* GePb2 (I-4m2): DFT (PBE) bulk elastic modulus 31 GPa
* ordered AlAs0.25P0.75 (P-43m): GFN1-xTB (tight binding) bulk elastic modulus 70 GPa
* SnC3 (P-4m2): PET-OMat-S (machine-learned potential) bulk elastic modulus 200 GPa
* cubic perovskite SrTaO3 (Pm-3m): PET-OMAD-S (machine-learned potential) bulk elastic modulus 189 GPa
* Mn2IrPd (C2/m): MACE-MPA-0 (machine-learned potential) bulk elastic modulus 119 GPa
* PbZnTe2 (R-3m): PET-MAD-S 1.6 (machine-learned potential) bulk elastic modulus 46 GPa
* CuTlF4 (R-3m): SevenNet-l3i5 (machine-learned potential) bulk elastic modulus 65 GPa
* ordered Sn0.1Si0.9 (R3m): DFT (PBE) bulk elastic modulus 79 GPa
* Pb3S2Se (P-3m1): DFT (PBEsol) bulk elastic modulus 58 GPa
* TlPbBr3 (Pm-3m): DFT (PBEsol) bulk elastic modulus 23 GPa
* orthorhombic dibarium silicate: DFT (PBEsol) bulk elastic modulus 78 GPa
* Sn2Pb3Si3 (R3m): PET-OMAD-S (machine-learned potential) bulk elastic modulus 44 GPa
* WTiCAl (R3m): PET-MAD-S 1.6 (machine-learned potential) bulk elastic modulus 152 GPa
* Ag3Sn (Pm-3m): WC bulk elastic modulus 102 GPa
* HfZrB2 (P4/mmm): SevenNet-0 (machine-learned potential) bulk elastic modulus 157 GPa
* fcc iridium (Fm-3m): DFT (PBEsol) bulk elastic modulus 391 GPa [experimental value: bulk modulus 355 GPa (fcc)]
* ordered ZrS1.25Se0.75 (P3m1): PET-OMat-S+D3(BJ) (machine-learned potential) bulk elastic modulus 40 GPa
* ordered Cs0.5Na0.5I (P-3m1): MACE-MPA-0 (machine-learned potential) bulk elastic modulus 11 GPa
* Co10Pt5Ni (Pm): PET-OMat-S (machine-learned potential) bulk elastic modulus 165 GPa
* ordered BTa0.5Nb0.5O4 (I-4m2): MACE-MPA-0 (machine-learned potential) bulk elastic modulus 238 GPa
* HfNbN2 (Pmmn): MACE-MPA-0 (machine-learned potential) bulk elastic modulus 310 GPa
* ThCr2Si2 (I4/mmm): PET-OMat-S (machine-learned potential) bulk elastic modulus 126 GPa
* PtNi3SiGe3 (Pm): MACE-MPA-0 (machine-learned potential) bulk elastic modulus 134 GPa
* RuNbO4 (Cmmm): PET-OMat-S (machine-learned potential) bulk elastic modulus 215 GPa